DFT results

At the DFT-HSE06 level, interstitial H near the SiO2/4H-SiC interfaces on both polar faces (4.1 Å into the amorphous SiO2 from interface 2, the C face, (000-1), of 4H-SiC against SiO2, bonded to 1 O at charge +1, bonded to 1 Si at charge -1) (remark: one site in one model; this method missed its lab check) shows a defect level (+1/-1) above E_V of 4H-SiC of 2.99 eV, an ε(+1/-1) relative to the conduction band minimum of 4H-SiC, measured downward of 0.15 eV, an ε(+1/-1) − E_VBM, a-SiO2 of 5.18 eV and an E_CBM(a-SiO2) − ε(+1/-1) of 2.29 eV.
According to LAK on r2SCAN geometries, an O atom (neighbours Zn at 1.93 Å (which has 3 O), Zn at 1.97 Å (4 O), Zn at 2.02 Å (4 O), Zn at 2.16 Å (4 O); 5.0 Å from the defect) at an O vacancy holding one H (charge 0; as H on metal; the missing O was bonded to 1 Ga and 3 Zn; nearest metals Ga at 1.8 Å, Zn at 2.0 Å, Zn at 2.0 Å, Zn at 2.6 Å and In at 3.3 Å) in non-crystalline In–Ga–Zn oxide with [In]:[Ga]:[Zn] = 1:3:6 (remark: not checked against measurements; a learned potential made the glass; this form is never the stable one in HSE06) has an A_iso(¹⁷O) of -62.0 MHz, a smallest-magnitude principal value of the ¹⁷O hyperfine tensor of -50.6 MHz, a ¹⁷O HFC tensor principal value of intermediate magnitude of -50.7 MHz and a ¹⁷O hyperfine tensor eigenvalue of greatest magnitude of -84.7 MHz.
At the PBEsol (partly with r2SCAN force constants) + T-matrix and Boltzmann transport level, yttrium replacing aluminum in w-aluminum nitride (neutral, 1e20 defects/cm³, averaged over directions) (remark: the same calculation in r2SCAN missed its lab check) shows a lattice thermal conductivity κ_L at 300 K for a boundary mean free path of 20 nm of 28.1 W/mK, a lattice thermal conductivity κ_L at 300 K for a boundary mean free path of 100 nm of 56.5 W/mK and a lattice thermal conductivity κ_L at 300 K for a boundary mean free path of 1000 nm of 84.8 W/mK.
According to ωB97M-V//r2SCAN+rVV10, the reaction [C5H15N2Si]* + Ru(tmm)(CO)3 → [C5H15N2Si]Ru(tmm)(CO)2* + CO (Ru(tmm)(CO)3 = tricarbonyl(trimethylenemethane)ruthenium) at a full inhibitor layer of tris(dimethylamino)(methyl)silane (bound by SiMe(NMe2)3 + H* → SiC5H15N2* + C2H7N; 1.4 per nm²), less one molecule per cell, on a-SiO2 (4.1 OH/nm²) (1.45 nm² cell) (remark: not checked against measurements; one patch of a glass that a learned potential made; the slab has a lower form) has a reaction energy to the adsorbed products, relative to the separated reactants of 0.43 eV and a reaction energy between isolated reactants and isolated products of 0.70 eV.
According to HISS, a defect-free O site near the amorphous Al2O3/bixbyite In2O3(001) heterointerface (1.1 Å into the amorphous Al2O3 from interface 2, total charge +1, reaction: O-H → H on another O, sought towards the channel's middle) (remark: one path at one site in one model; not checked against measurements) has an activation energy of the forward reaction of 0.35 eV, a reverse energy barrier of 0.43 eV and an energy change of the reaction (products minus reactants) of -0.09 eV.
At the DFT-r2SCAN level, an In atom (bonded to 6 O at 2.07 to 2.32 Å) in amorphous InGaZnO4 (defect-free, quenched sample 4) (remark: such values missed their lab check, which had only other elements; a learned potential made the glass) shows a ¹¹⁵In quadrupole coupling C_Q (eQV_zz/h) of -202 MHz and an asymmetry parameter η of the electric field gradient tensor of 0.82.
According to DD-PBE0 on HSE06 geometries, carbon replacing oxygen in wurtzite zinc oxide in P6_3mc (charge 0, spin 1, about C1 symmetry, nucleus: Zn with 3 O at 1.96 to 2.01 Å and 1 C at 2.01 Å, 2.01 Å from the atom with the most spin) (remark: the isotropic part lacks core polarization) has an a_iso(⁶⁷Zn) of 22.9 MHz and a b(⁶⁷Zn) (hyperfine convention A∥ = a + 2b) of 4.94 MHz.
According to rev-vdW-DF2 on r2SCAN+rVV10 geometries, one N2 molecule in amorphous phase of Si2N2O (at one cell's bottleneck, in a ring of 5 Si, 4 N and 1 O atoms, centred 1.87 Å from the nearest atom of the undisturbed glass, closest contact N to O 2.18 Å) (remark: not checked against measurements; a learned potential made the glass; for the intact gas, which may also react with the glass) has an E_TS − E_gas for permeation (TS: highest point of the easiest path through the glass, gas: free-gas reference state) of 4.73 eV and a migration barrier from the lowest-energy site to the highest saddle point on the most favorable path through the glass of 4.46 eV.
At the rev-vdW-DF2 level, NO on ethylbenzene-modified Ru(0001) (1.3 ethylbenzene molecules nm⁻²) (1.59 nm² cell, PhEt: ethylbenzene) shows a Bader charge on the adsorbate (net) of -0.91 e, a Δφ on adsorption of 0.12 eV and a top harmonic vibrational frequency of the adsorbed species of 1113 cm-1.
According to binary-encounter-Bethe (BEB) theory on Hartree-Fock orbitals with an ωB97M-V threshold, gaseous BCl2(OSiH3) (name: dichloro(siloxy)borane) (remark: not checked against measurements) has a Maxwellian-averaged ionization rate coefficient at an electron temperature of 2 eV of 1.4e-16 m³/s, a Maxwellian-averaged ionization rate coefficient at an electron temperature of 3 eV of 1.6e-15 m³/s, a Maxwellian-averaged ionization rate coefficient at an electron temperature of 5 eV of 1.3e-14 m³/s and a Maxwellian-averaged ionization rate coefficient at an electron temperature of 10 eV of 7.8e-14 m³/s.
At the DFT-r2SCAN level, tin replacing sulfur in hawleyite (cadmium sulfide) (remark: the spin is unsure) shows a no. of unpaired electrons for defect charge +4 of 0.0, a no. of unpaired electrons for defect charge 0 of 2, a no. of unpaired electrons for defect charge -1 of 1, a m_loc(Sn), q = 0, PAW-sphere projection of 0.54 μ_B and a m_loc(Sn), q = -1, PAW-sphere projection of 0.27 μ_B.
At the DFT-HSE06 level, Al-doped, O-deficient tetragonal HfO2 (P42/nmc) with Al on 6.25% of cation sites and compensating vacancies on 1.56% of O sites (stress-free, one quasi-random Hf30Al2O63 cell) (remark: not checked against measurements; the tetragonal cell is distorted, and is tetragonal only on average) shows an average ion-clamped dielectric constant ε_∞ of 4.33.
At the ωB97X-D3(BJ) level, gaseous BH(OMe)2 (name: dimethoxyborane) shows a stockholder (Hirshfeld) charge on B of 0.24 e, a Hirshfeld (stockholder) charge of the terminal H directly attached to the central B of -0.06 e and a partial charge on each coordinated methoxy group in the Hirshfeld scheme of -0.10 e.
At the r2SCAN+rVV10 level, Hf-doped wurtzite GaN with Hf on 6.25% of cation sites and charge-compensating vacancies on 2.08% of cation sites (stress-free, one quasi-random Ga44Hf3N48 cell) shows an effective coordination number of Ga of 4.0, a mean bond distance of Ga to its bonded neighbours of 1.946 Å, an effective coordination number of Hf of 4.2, a mean bond distance of Hf to its bonded neighbours of 2.055 Å, an effective coordination number of N of 3.9 and a mean bond distance of N to its bonded neighbours of 1.951 Å.
At the DFT (LDA) level, Al-substituted rutile TiO2 (8-f.u. supercell, 2 Al_Ti, 1 oxygen vacancy) (lowest arrangement found, (110) film clamped to the lattice of IrO2, space group Cm, the ideal rutile cell's axes a ≤ b, single domain at 0 K and fixed strain) (remark: the same calculation in r2SCAN+rVV10 missed its lab check; the cell is polar, so this may be a frozen ferroelectric's response; r2SCAN+rVV10 missed a lab check of how strain shifts anatase's soft mode; undoped rutile TiO2 comes out much too soft) shows a through-thickness polarization induced by a 1 MV/cm field (polarity with the stronger response) of 2.98 μC/cm2 and an energy density ∫E dP on charging to 1 MV/cm in the softer of the two out-of-plane directions of 1.52 J/cm³.
At the RPBE ΔSCF on r2SCAN+rVV10 geometries level, a surface Al atom (bonded to 6 Ni and 4 Al, and to O of the adsorbate; 0.1 Å above the adsorbate-free surface's top heavy atom; one of 2 alike) beside intact adsorbed SO2 on bare NiAl(110) surface (coverage 1.08 per nm²) (remark: its lab check passed, but had no case like this) shows a binding energy offset of the aluminum 2p3/2 photoemission peak from the substrate's own peak of 0.37 eV.
According to ωB97M-V//PBE0-D3(BJ), the gas-phase reaction GeH3(OiPr) → GeH3(OH) + propene (remark: not checked against measurements) has an enthalpy of activation at 298 K (one step) of 255.1 kJ/mol, a Gibbs free energy of activation at 298 K and 1 bar (one step) of 252 kJ/mol, a Gibbs free energy of activation at 500 K and 1 bar (one step) of 251 kJ/mol and a Gibbs free energy of activation at 700 K and 1 bar (one step) of 250 kJ/mol.
According to PBE0-D3(BJ), the gas-phase reaction TaCl4(OH) → TaCl3(OH) + Cl has a bond strength as the dissociation enthalpy at T = 298 K of 371.4 kJ/mol and a reaction entropy at a temperature of 298 K and a pressure of 1 bar of 147 J/(mol K).
According to r2SCAN+rVV10, a gain peak (mostly the Si-H stretch of SiH2 bonded to C and Ge) in the infrared difference spectrum (after less before, reacting groups only, field normal to the surface, 20 cm-1 line width) of the step SiH3CH3(g) → SiH2CH3* + H* (at two bonded surface atoms (bare Ge and bare Ge)) on otherwise H-covered Ge(110) (1.4 nm² cell) (remark: the product may have lower forms) has a harmonic frequency ω of 2189 cm-1.
At the HISS level, a regular Si-Si bond with added H near the interface of SiO2 on Si(001) (model 3) (1.6 Å into the Si from interface 1) (remark: one site in one model; the passivant doesn't stay bonded at the defect; the defect moves or rebonds away from this site; the same calculation in HSE06 missed its lab check) shows a thermodynamic transition level ε(+1/0) relative to the Si valence band maximum of 0.44 eV and a thermodynamic transition level ε(0/-1) relative to the Si valence band maximum of 1.36 eV.
According to rev-vdW-DF2, the reaction SiF2N(CH3)2* → SiFN(CH3)2* + F* on Si-terminated tetragonal WSi2(112) (remark: not checked against measurements) has a reaction energy relative to isolated adsorbed species, without coadsorbate interactions of 0.30 eV.
At the r2SCAN+rVV10 level, Y substituting for Hf paired with an O vacancy at the 180° domain wall on (100) in polar orthorhombic (Pca2₁) Hf0.5Zr0.5O2 (with the tetragonal pattern reversed and the polar layers in register, cations ordered in planes that alternate along c, charge +1, defect at (0, 0, 0) and (0.25, -0.25, 0.25) of the non-polar parent's cell, 3-fold O site, one defect per 51 Å² of wall, wall moving with oxygen crossing the cation plane) (remark: not checked against measurements) shows a pristine-wall migration barrier for the same area of wall of 0.112 eV.
At the harmonic transition-state theory on rev-vdW-DF2 level, *BHBr2 → *BBr2 + *H over Mo(321) (remark: this method missed its lab check on barriers) shows a log10 of the forward rate constant in s⁻¹ at 200 °C of 8.3, a log10 of the forward rate constant in s⁻¹ at 300 °C of 9.2, a log10 of the forward rate constant in s⁻¹ at 400 °C of 9.8, a log10 of the reverse rate constant in s⁻¹ at 300 °C, per site at unit coverages of 9.5 and a log10 of the probability of reaction per surface impingement from the gas at 300 °C of 0.0.
At the RPBE//rev-vdW-DF2 level, Nb(CH3)* + H* → Nb* + CH4* on the silicon-terminated (10-12) surface of NbSi2 (remark: this method puts whole depositions too far uphill; the surface itself rearranges) shows a reaction energy relative to isolated adsorbed species, without coadsorbate interactions of 0.18 eV.
At the LAK ΔSCF on r2SCAN geometries level, an O atom (of a hydroxyl; neighbours Ga at 1.92 Å (which has 4 O), Ga at 1.93 Å (5 O); H at 0.968 Å; 0.97 Å from the defect) at interstitial H (charge +1; as a hydroxyl; nearest metals Ga at 2.5 Å, Ga at 2.6 Å, Ga at 2.9 Å, Ga at 3.0 Å and Ga at 3.3 Å) in Ga2O3 (amorphous) (remark: a learned potential made the glass; without the cell's charged background, about 0.2 eV higher per unit of positive charge) shows an O 1s XPS binding energy shift vs. the mean over O atoms in the defect-free film of 2.05 eV.
At the scalar-relativistic r2SCAN level, an isolated pair of neutral N and O atoms (lowest electronic state found) shows an E_HOMO at R = 0.05 Å of -6.38 eV, an E_HOMO at R = 0.07 Å of -6.01 eV, an E_HOMO at R = 0.1 Å of -5.57 eV, an E_HOMO at R = 0.125 Å of -5.40 eV, an E_HOMO at R = 0.15 Å of -5.43 eV and an E_HOMO at R = 0.2 Å of -5.23 eV.
At the a collision-limit estimate on PBE0-D3(BJ) with Lindemann falloff level, the gas-phase reaction Al(N(CH3)2)2Cp → Al(N(CH3)2)2 + Cp (remark: not checked against measurements) shows a common logarithm of an upper bound to k in s⁻¹ at 300 °C, N2 bath gas at 100 Pa of -8.1.
At the ωB97M-V//ωB97X-D3(BJ) level, the gas-phase dissociation W(CO)4(SMe2)⁻ → W(CO)3(SMe2)⁻ + CO (remark: not checked against measurements) shows a dissociation energy (T = 0 K) of 2.03 eV.
At the r2SCAN+rVV10 level, PH3 on 4H-polytype SiC(0001) whose top Si atoms each carry one H (coverage 1.02 per nm², intact) (remark: not checked against measurements) shows an adsorbate binding energy E_b (more negative = stronger binding) of -0.12 eV.
According to DFT-r2SCAN, iron replacing aluminum in ordered Sc0.125Al0.875N in Cm (an ordered alloy, on the 2a site with 4 N neighbours at a mean 1.91 Å) has a no. of unpaired electrons for defect charge +3 of 2, a no. of unpaired electrons for defect charge +2 of 3, a no. of unpaired electrons for defect charge +1 of 4, a no. of unpaired electrons for defect charge 0 of 5, a no. of unpaired electrons for defect charge -1 of 4 and a no. of unpaired electrons for defect charge -2 of 3.
According to r2SCAN on HSE06 geometries, a complex of indium at a substitutional site and tin at a substitutional site in diamond cubic silicon (charge 0, spin 1/2, about C3v symmetry, nucleus: Si with 3 Si at 2.34 to 2.35 Å and 1 Sn at 2.52 Å, 2.52 Å from the atom with the most spin, mean of 3 alike) has a spin-up minus spin-down electron count in the atom's Voronoi cell of 0.025 electrons.
At the r2SCAN molecular dynamics level, the recoil ejection of H from the surface of Si0.5Ge0.5(100)-(2×1), with one H on each dimer atom (kick along the outward normal to the H atom, which has 1 H-Ge bond to the surface and is outermost, 1.22 nm² cell at 0 K, one trajectory after a recoil of 3.324 eV) shows a potential energy change at 2.26 fs of 1.00 eV, a potential energy change at 5.23 fs of 2.24 eV, a potential energy change at 9.63 fs of 2.79 eV and a potential energy change at 15.85 fs of 3.02 eV.